Simulation summary

Q: What does r2SCAN+SOC give for a neutral Hf vacancy in ScHfN [P3m1] (27-atom cell, from the pure elements)?
A: The ΔEf is 3.3 eV.

Task: estimate the HSE06 result for a neutral Mo antisite on the P site (site 3 of 6) in WMo3P6As2 [Cm, no. 8] (36 atoms per supercell, pure elements as reference) (remark: doubtful: it includes the strain energy of another functional's geometry).
Answer: ΔEf 2.9 eV

Task: estimate the PBEsol result for a neutral vacancy on the I sublattice in BaTeI [C2/m, no. 12] (30 atoms per supercell, pure elements as reference).
Answer: ΔEf 2.3 eV

Task: estimate the PET-OMat-S (machine-learned potential) result for a neutral vacancy on the Ga sublattice (site 3 of 4) in Ga6PAs5 [R3, no. 146] (24 atoms per supercell, pure elements as reference).
Answer: ΔEf 3.2 eV

Task: estimate the rVV10 result for a neutral Zr antisite on the Hf site (site 4 of 4) in Hf4ZrSSe9 [P3m1, no. 156] (45 atoms per supercell, pure elements as reference).
Answer: ΔEf -0.1 eV

Task: estimate the PBEsol result for a neutral vacancy on the Ca sublattice in Ca-Cu-Al compound Ca2Cu7Al3 [P2/m, no. 10] (24 atoms per supercell, pure elements as reference).
Answer: ΔEf 3.1 eV

Q: What does PET-MAD-S 1.6 (machine-learned potential) give for a neutral Ru-on-Ge antisite in NbRuGe [P-6m2] (36-atom cell, from the pure elements)?
A: The ΔEf is 1.6 eV.

Q: What does BEEF-vdW give for a neutral interstitial B atom in Hf4NO [P-1, no. 2] (36 atoms per supercell, pure elements as reference) (remark: doubtful: it includes the strain energy of another functional's geometry)?
A: The ΔEf is -0.3 eV.

Task: estimate the PET-OMat-S (machine-learned potential) result for a neutral vacancy on the Si sublattice (9-fold site) in TaReSi (tantalum rhenium silicide) [P31m, no. 157] (27 atoms per supercell, pure elements as reference).
Answer: ΔEf 2.2 eV

Q: What does PBEsol give for a neutral Ti vacancy (next to 3 N) in Ti3GaCN [P-3m1] (48-atom cell, from the pure elements)?
A: The ΔEf is 3.4 eV.

Q: What does r2SCAN give for a neutral vacancy on the Ru sublattice in V-Ru-Pd compound V6RuPd [Pm-3, no. 200] (32 atoms per supercell, pure elements as reference)?
A: The ΔEf is 4.6 eV.

Q: What does r2SCAN+SOC give for a neutral vacancy on the C sublattice (site 2 of 6) in WMoSi4C6 [P3m1, no. 156] (48 atoms per supercell, pure elements as reference) (remark: doubtful: it includes the strain energy of another functional's geometry)?
A: The ΔEf is 2.3 eV.